Calculated properties

formula & space group & case & theory & remark & calculated decrease in band gap [eV] & VBM shift relative to the perfect crystal [eV] & conduction-band-edge shift with respect to the defect-free crystal, ΔE_CBM [eV] \\
\hline
CdTe & #216 & intrinsic-type stacking fault on the (111) plane, under 2% tensile biaxial strain in the plane, repeated every 52 Å & TASK on r²SCAN geometries & not checked against measurements; a shift away from the gap comes only from the repetition & -0.013 & -0.005 & 0.008 \\